Compound; Case; Functional; Remark; Result
hydroxylated ZrO₂(1̄11) in the monoclinic phase, with 4.5 bridging OH/nm²; "HfCl4 adsorbed on a full inhibitor layer of butanal (bound by butanal + H* → C4H9O*; 3.0 per nm²), 1.33 nm² of surface per supercell"; r²SCAN+rVV10; not checked against measurements; molecular adsorption energy (negative if bound) -1.56 eV
the aqueous cleavage of the Sn-O bond of Sn(OH)3-OSi(OH)3 (a cluster model of a silicate of Sn) by H3PO4; 3 further explicit waters, etchant at 1 mol/L, a path on which the metal first binds the new group; ωB97M-V/C-PCM//B3LYP-D4; "this method missed its lab check; includes the metal's uptake of water; the metal may hold too few waters; forms with a further bridge, which can be much lower, were left out"; "Gibbs energy of the reactant complex relative to the separated reactants (25 °C) -21.8 kJ/mol; Gibbs energy of the first transition state relative to the separated reactants (Sn-O forms, 25 °C) 7.7 kJ/mol; Gibbs energy of the first intermediate relative to the separated reactants (with the bond whole and a new group other than water on the metal, 25 °C) -71.6 kJ/mol; Gibbs energy of the second transition state relative to the separated reactants (2 H transfers, 25 °C) -51.7 kJ/mol; Gibbs energy of the second intermediate relative to the separated reactants (with the bond whole and a new group other than water on the metal, 25 °C) -57.8 kJ/mol; Gibbs energy of the product complex relative to the separated reactants (25 °C) -63.8 kJ/mol"
amorphous carbon-doped silicon oxide (SiCOH) with a methyl/Si molar ratio of one third (represented by Si₃₀C₁₀O₅₅H₃₀); one H2O molecule, most stable site in a single supercell, center 2.68 Å from the nearest unperturbed host atom, shortest guest–host distance d(H–O) = 2.14 Å; rev-vdW-DF2 on r²SCAN+rVV10 geometries; "not checked against measurements; the glass is a bond-switching model"; solution energy (from the free gas, negative if bound) -0.45 eV
zincblende SiGe; substitutional nitrogen impurity at the silicon site, alloy with ordered site occupancy, spin-only moment 0 μ_B at charge state +1, 1 μ_B at charge state 0; DFT-r2SCAN; such energies were too low in their lab check; "vertical emission energy if radiative (electron capture at charge +1) 0.48 eV; vertical photoionization energy (electron release from charge 0) 0.56 eV; vertical emission energy if radiative (hole capture at charge 0) 0.22 eV; vertical photoionization energy (hole release from charge +1) 0.29 eV"
amorphous SiO₂ capacitor with TiN(001) electrodes and 1.7 excess O atoms per nm²; "O atom (bonded to 2 Si at 1.64 to 1.68 Å and 1 Ti at 2.49 Å; 2.4 Å into the amorphous SiO2 from the electrode's outer plane) in a stack"; r²SCAN ΔSCF; "atoms' shifts narrowly missed their lab check; one small model of the interface; the shift's zero is unsure by a few tenths of an eV"; core-level O 1s binding-energy shift (relative to the mean line 3 to 5.5 Å from the metal in the amorphous SiO2) 0.69 eV
Gd-substituted m-phase HfO₂ (P21/c) with a Gd cation fraction of 6.25% and a compensating O-vacancy fraction of 1.56%; film constrained in plane to the (001) net of the polar phase, biaxially strained by +2%, own lowest-energy orientation, alloy modeled by one Hf₃₀Gd₂O₆₃ SQS; DFT (LDA); not checked against measurements; "mean static permittivity (at fixed strain) 17.2; static permittivity normal to the film (at fixed strain, with its long axis in the film's plane and its twofold axis in the film's plane) 19.5; mean optical permittivity 4.89; lowest principal static permittivity (at fixed strain) 14.7; middle principal static permittivity (at fixed strain) 17.3; highest principal static permittivity (at fixed strain) 19.5"
a-InGaZnO (In:Ga:Zn = 3:1:1); O atom (bonded to 4 In at 2.11 to 2.36 Å), pristine, quenched model 1; HSE06 on r²SCAN geometries; "such values missed their lab check; a learned potential made the glass"; quadrupole coupling C_Q of ¹⁷O 3.13 MHz
third intermediate in the aqueous cleavage of the Si-O bond of SiF3-OSi(OH)3 (a cluster model of SiO2) by water (helped by ethylenediamine); "3 further explicit waters, etchant at 1 mol/L, associative path; at this point: adduct"; ωB97M-V/SMD//B3LYP-D4; -; "Si-O Wiberg bond order (bond to the leaving group) 0.55; intrinsic atomic orbital charge on the central Si 1.90 e; intrinsic atomic orbital charge on the leaving O -1.05 e"
bare Co(0001); "C atom (in CH3; bonded to 3 H, and to 3 Co of the surface) of reacted SiMe3Cl (split into C2H6Si (on Co), CH3 (on Co) and Cl (on Co)), coverage 1.19 per nm²"; r²SCAN ΔSCF on r²SCAN+rVV10 geometries; "not checked against measurements; other products may be lower"; "core-level C 1s binding-energy shift (relative to C bonded to 3 H and Si in gaseous SiMe3Cl, after adding the adsorbate-free surface's work function) -1.30 eV; initial-state part of the C 1s shift (relative to C bonded to 3 H and Si in gaseous SiMe3Cl, after adding the adsorbate-free surface's work function) 1.95 eV; final-state (screening) part of the C 1s shift (relative to C bonded to 3 H and Si in gaseous SiMe3Cl, after adding the adsorbate-free surface's work function) -3.25 eV"
rutile TiO₂(110) slab chlorinated to 2.6 terminal Cl and 2.6 bridging Cl per square nanometer; etch step *TiCl2 + HCl(g) → *TiCl2-Cl + H (on 1 O) (HCl splitting its H-Cl bond), reactant geometry around one Ti of the site: r(Ti-O) = 1.83, 1.84, 1.96, 2.01 Å, r(Ti-Cl) = 2.47, 2.50 Å, in-plane cell area 1.15 nm²; r²SCAN+rVV10; "not checked against measurements; includes the strain of a crowded layer; sensitive to the slab's thickness"; adsorption energy before reaction (negative if bound) -0.68 eV
gaseous n-C4F9; name: nonafluorobutyl radical; PBE0-D3(BJ)//ωB97X-D3(BJ); -; adiabatic ionization energy 8.99 eV
the reaction SiH2OC(CF3)(CHC(CF3)(O))* → hfac* + SiH2* on Ir(111); hfac: hexafluoroacetylacetonate; r²SCAN+rVV10//rev-vdW-DF2; "the same calculation in rev-vdW-DF2 missed its lab check; a pose with a barely broken bond is lower; further bonds break past the saddle"; activation barrier from the adsorbed reactant 0.74 eV
reaction MoCl5* + Si* → MoCl4* + SiCl* on Si-terminated hexagonal MoSi2(10-11); -; optB88-vdW//rev-vdW-DF2; "this method puts whole depositions too far uphill; the surface itself rearranges"; reaction energy (each species adsorbed separately) -0.38 eV
H–Si(111) (one Si–H bond per surface Si); "band of the Si-H stretch of SiH bonded to three Si (the lower in wavenumber of 2 such; 2 modes per cell) at the reacting site after the step Si-H* + Hf(NEtMe)4 → Si-Hf(NEtMe)3* + HNEtMe, computational cell 1.2 nm² in area"; r²SCAN+rVV10; the product may have lower forms; "harmonic wavenumber of the band's lowest mode 2113 cm-1; harmonic wavenumber of the band's highest mode 2122 cm-1"
4H-SiC(0001) slab with every top-layer silicon atom terminated by one hydrogen atom; (dimethylamino)trimethylsilane adsorbed, supercell area 0.98 nm², p_gas = 10 Pa; transition-state theory on HSE06-D3(BJ)//r²SCAN+rVV10; "not checked against measurements; on the hexagonally stacked one of this polytype's two terraces"; log10 of the equilibrium fractional coverage by the intact molecule, ignoring reactions (250 °C) -7.9
aqueous-phase reaction between HF and SiH₂(OH)(SbH₂) forming SiH₂F(OH) and SbH₃; 1 M undissociated species in pure water, implicit solvent only; ωB97M-V/SMD//B3LYP-D4; "checked against only a few measurements; the continuum hydrates HF too weakly"; "Gibbs energy of reaction at 25 °C -119.9 kJ/mol; electronic energy of reaction -111.7 kJ/mol"